{"formula": "monoclinic hafnium(IV) oxide", "sg": "P2₁/c, #14", "case": "nearest-neighbor Hᵢ–Hᵢ pair, charge +1, spin 1/2, about C1 symmetry, nucleus: Hf with 7 O at 2.06 to 2.25 Å, 3.2 Å from the atom with the most spin", "xc": "DD-PBE0 on HSE06 geometries", "remark": "hardly checked against measurements for such a metal; this charge is never the stable one; the orbital term is left out, and may be large; the isotropic part lacks core polarization", "¹⁷⁷Hf Fermi contact hyperfine interaction [MHz]": -18.2, "¹⁷⁷Hf dipolar HFC A_dip (A∥ = A_iso + 2A_dip) [MHz]": 5.59}